Calculated properties

Task: estimate the HSE12 result for CdPb4SeS2Te2 in #12.
Answer: theoretical band gap 1.25 eV

Task: estimate the PET-OMAD-S (machine-learned potential) result for NaBC in #187.
Answer: elastic constant C44 37.07 GPa, Poisson's ratio νH in the Hill approximation 0.297, vL (polycrystal) 10.83 km s⁻¹, shear sound speed (polycrystalline) 5.816 km s⁻¹ and elastic-constant Debye temperature TD 913.8 K

Q: What does PBEsol give for Y3MgN(10-10) in #167 (5.9 Å thin film)?
A: The vacuum work function is 2.97 eV.

Task: estimate the PBEsol result for the point defect Zn_Au (site 1 of 3) in SnAuSb in #146 (on 1 of 12 sublattice sites).
Answer: density of electronic states g(E) within roughly 0.4 eV on either side of the Fermi level 0.452 states/eV per atom

Task: estimate the SevenNet-l3i5+D3(BJ) (machine-learned potential) result for Ag2PdF5 in #15.
Answer: lowest optical phonon frequency at Γ (imaginary shown as negative) 43.93 1/cm

Q: What does HSE03 give for a (010) film of SrAg2In5 (about 12 Å thick (on the ordered crystal's own axes))?
A: The theoretical band gap is 0.00 eV.

Q: What does r2SCAN give for the point defect Fe_B in cubic BAs (on 1 of 27 sublattice sites)?
A: The theoretical HOMO-LUMO energy gap ΔEHL is 0.000 eV.

Q: What does PBEsol give for Au3Zr2Mg in #123?
A: The E_form is -0.57 eV/atom.

Task: estimate the SCAN result for the point defect Al_Si in Y3Si2 in #127 (25% Al doping).
Answer: density of electronic states g(E) within roughly 0.4 eV on either side of the Fermi level 0.778 states/eV per atom

Task: estimate the r2SCAN result for YSbS3(010) in #11 (6.1 Å thin film).
Answer: ionization energy 5.73 eV

Task: estimate the MS-B86bl result for Np2Na6O7N in #1 (distant dopant pair) (remark: doubtful: it includes the strain energy of another functional's geometry).
Answer: defect pairing energy (negative when pairing is favourable) 0.012 eV

Q: What does HSE06 give for Al4InP4As(100) in #44 (7.9 Å thin film)?
A: The theoretical band gap is 1.86 eV.

Q: What does PBEsol give for IrCo4 in I4/m?
A: The atomic volume is 11.0 Å^3/atom.

Q: What does r2SCAN give for the neutral point defect V_Cs in RhCsSe2 in #164 (supercell size: 36 atoms) (remark: doubtful: the moment doesn't fit the electron count, so bands are partly filled on this k-mesh)?
A: The net spin magnetization integrated over the cell is 0.502 μ_B and the maximum local spin moment is 0.032 μ_B.

Q: What does mBEEF give for Nb4CoRh3 in Fmm2 (remark: doubtful: it includes the strain energy of another functional's geometry)?
A: The E_form is -0.33 eV/atom.

Task: estimate the HSE06 result for the point defect Pb_Na in double perovskite WLaMgNaO6 in #12 (on 1 of 4 sublattice sites).
Answer: theoretical maximum gap around the Fermi energy 3.740 eV, theoretical HOMO-LUMO energy gap ΔEHL 0.000 eV, net spin magnetization integrated over the cell 1 μ_B and maximum local spin moment 0.213 μ_B